DFT results

tetragonal Pb₄MgSe₅ (No. 79)
functional: r2SCAN
density ρ: 7.403 g/cm³
⟨d_NN⟩: 2.842 angstrom
lattice constant a: 9.550 angstrom
cell length c: 6.139 angstrom
average nearest-neighbor distance around Se (CN = 6): 3.044 angstrom

Ba3Ru2NiO9 (P-3m1)
functional: r2SCAN
remark: not the ground state
lattice constant a: 5.679 angstrom
cell length c: 6.960 angstrom

monoclinic Bi₃AsS₃(010) surface (No. 11), film 10.3 angstroms in thickness
functional: r2SCAN
computed minimum direct band gap: 0.285 eV

Cu₂MoSe₄, W substitutional on Mo in a sheet, on 1 of 4 sublattice sites
functional: PBEsol
computed width of the largest electronic gap close to E_F: 1.003 eV
computed HOMO-LUMO energy gap ΔE_HL: 1.003 eV